{"compound": "amorphous SiOₓ with x = 1.5 (modelled as Si44O66)", "system": "one N2 molecule", "method": "r²SCAN on r²SCAN+rVV10 geometries", "remark": "not checked against measurements; the glass is a bond-switching model; in some cells the top is approximate, as no saddle converged, or a lower site may be missing", "median percolation barrier for diffusion through 5 glass cells, each measured from its deepest site [eV]": 1.25}